Computed values

* gaseous SiF4(NH3), name: amminetetrafluorosilicon: binary-encounter-Bethe (BEB) theory on Hartree-Fock orbitals with an ωB97M-V threshold (remark: not checked against measurements; its ionization threshold is unsure) total ionisation cross section σ_ion for 200 eV electrons 7.72 Å², total ionisation cross section σ_ion for 500 eV electrons 5.09 Å², total ionisation cross section σ_ion for 1000 eV electrons 3.24 Å²
* atomic Al adsorbed on Al/Sc-terminated Al3Sc(111) precovered with 9.5 C per nm², 1.16 nm² cell: rev-vdW-DF2 (remark: the surface itself rearranges; the layer rearranges into a lower form than its reference; may include a further rebuilding of the surface) work function shift upon adsorption 0.05 eV, highest harmonic wavenumber of the adsorbate 235 cm^-1
* non-crystalline Si3N4 with 4.3 surface NH2 and 4.3 surface NH per square nanometer, HfI4 adsorbed on a full inhibitor layer of acetic acid (bound by AcOH + NH2* → C2H3O2* + NH3; 4.3 per nm²), less one molecule per cell,, 1.16 nm² cell: optB88-vdW//r2SCAN+rVV10 (remark: not checked against measurements; one patch of a glass that a learned potential made; the slab has a lower form) molecular adsorption energy (negative if bound) -1.77 eV
* V_O in a TaN(001)-electrode stack of amorphous HfO2, 5.7 Å from the electrode's outer plane at interface 1, in the amorphous HfO2, at a site bonded to 4 Hf, 8.0×10¹³ per cm²: LAK (remark: one site in one model) defect charge state in electronic equilibrium with the electrode 0.00 e, change in the electrode's Bader electron count caused by the defect 0.02
* reaction H2O* → OH* + H* on Si-terminated CoSi2(111) precovered with 5.4 SiCl per nm², 1.12 nm² cell: rev-vdW-DF2 (remark: this method missed its lab check on clean surfaces' barriers) activation energy from the adsorbed reactant 0.40 eV, reverse activation barrier from the separately adsorbed products 0.85 eV, difference in gas-referenced transition-state energy between the covered and clean surfaces (covered − clean) -0.11 eV
* gas-phase reaction NiHBr → Ni + HBr: transition-state theory on r2SCAN-D4//PBE0-D3(BJ) (remark: not checked against measurements; the saddle lies below the separated products; a ground state's spin is unsure; the program warned about an electronic state) log10 k_uni (s⁻¹) in the high-pressure limit at 200 °C -9.5, log10 k_uni (s⁻¹) in the high-pressure limit at 300 °C -5.3, log10 k_uni (s⁻¹) in the high-pressure limit at 400 °C -2.3
* isolated neutral C–Ne atom pair, lowest electronic state found, relative to the separate atoms: scalar-relativistic LDA (remark: not checked against measurements) E_int at R = 0.07 Å 7912.4 eV, E_int at R = 0.1 Å 4730.5 eV, E_int at R = 0.125 Å 3324.7 eV, E_int at R = 0.15 Å 2440.7 eV, E_int at R = 0.2 Å 1447.3 eV, E_int at R = 0.25 Å 949.1 eV
* the gas-phase dissociative electron attachment e⁻ + SnFI → SnI⁻ + F: ωB97M-V//ωB97X-D3(BJ) (remark: not checked against measurements) thermodynamic threshold energy at 0 K 3.47 eV
* O interstitial near the amorphous HfO2/amorphous In3GaZn2O8 interface, 1.0 Å into the amorphous HfO2 from interface 1, bonded to 1 In + 2 O at charge +2, bonded to 1 Hf + 1 In + 1 Zn at charge -2: TASK (remark: one site in one model; the glass itself may hold the carrier; the same calculation in HSE06 missed its lab check) thermodynamic transition level ε(+1/0) relative to the valence band maximum of amorphous In3GaZn2O8 0.22 eV, thermodynamic transition level ε(0/-2) relative to the valence band maximum of amorphous In3GaZn2O8 0.49 eV
* a-InGaZnO4 (cooling rate 3 K/ps), Zn atom (bonded to 5 O; 3.35 Å from the defect) at an O vacancy holding one H (charge -1; as H on metal; the missing O was bonded to 2 In and 1 Ga; nearest metals Ga at 1.7 Å, In at 1.8 Å, In at 2.2 Å, Ga at 3.3 Å and Zn at 3.5 Å): HSE06 on r2SCAN geometries (remark: such values missed their lab check; a learned potential made the glass; it may ionize in a larger cell; metals trap two of the electrons, and in HSE06 such forms are almost never as stable as charge +1) ⁶⁷Zn quadrupole coupling constant (C_Q) -19.3 MHz
* gas-phase dissociation MoO2Cl2(NHMe2) → MoO2Cl(NHMe2) + Cl: ωB97M-V//ωB97X-D3(BJ) (remark: not checked against measurements) BDE(0 K) 3.23 eV
* antipolar orthorhombic (Pbca) HfO2 doped with 6.25 cat.% Pb, charge-compensated by oxygen vacancies on 3.12% of the O sites, stress-free, one quasi-random Hf30Pb2O62 cell: r2SCAN (remark: not checked against measurements) ΔE vs. Pca2_1 -15.4 meV per formula unit
* MoO2Br2/Mo(111) adsorption system: detailed balance with unit sticking on RPBE//rev-vdW-DF2 (remark: the same calculation in rev-vdW-DF2 missed its lab check on binding energies) log10 of the thermal desorption rate constant k_des in s⁻¹ at 200 °C -29.1, log10 of the thermal desorption rate constant k_des in s⁻¹ at 300 °C -20.8, log10 of the thermal desorption rate constant k_des in s⁻¹ at 400 °C -15.1
* tetragonal (P42/nmc) phase of HfO2 doped with Al on 6.25% of cation sites, with 1.56% of the O sites vacant for charge compensation, clamped to the polar phase's (001) plane at -2% biaxial strain, in its own lowest orientation, one quasi-random Hf30Al2O63 cell: PBEsol (remark: not checked against measurements; the tetragonal cell is distorted, and is tetragonal only on average) smallest pseudocubic lattice constant 4.898 Å, median of the three pseudocubic lattice parameters 5.114 Å, maximum pseudocubic lattice parameter 5.191 Å
* Ge–Si bond cleavage in Ge(SiH3)F2-SiH3 (a cluster model of SiGe) by F⁻ in aqueous solution, 3 further explicit waters, etchant at 1 mol/L, associative path: LC-ωPBE-D3(BJ)/SMD//B3LYP-D4 (remark: this method missed its lab check; B3LYP-D4 and ωB97M-V disagree, so the saddle may be misplaced; ωB97M-V's barriers for Ge and SiGe are far above those from measured etch rates) free energy of activation ΔG_act (25 °C, max. rise from reactants or any prior minimum) 151.4 kJ/mol, log10 k (Eyring, per bond, k in s⁻¹, 25 °C, 1 M etchant) -13.7
* TiN (100), bare, reaction MoCl5 → MoCl4* + Cl* at a full inhibitor layer of butylamine (bound by BuNH2 → C4H10N* + ½ H2; 5.6 per nm²), 1.78 nm² cell, gas at 10 Pa: transition-state theory on optB88-vdW//r2SCAN+rVV10 (remark: not checked against measurements; a product has no bond to the surface, and might desorb; from a constrained structure, not a true saddle; the adsorbed precursor is ionized, so this holds only at about one per cell; the product can fall back, so it assumes a further step that takes 1 s; with estimated vibrations) log10(net TOF / s⁻¹) at 250 °C, without competing reactions -0.2, log10(net TOF / s⁻¹) at 400 °C, without competing reactions -3.2, log10(net TOF / s⁻¹) at 550 °C, without competing reactions -5.3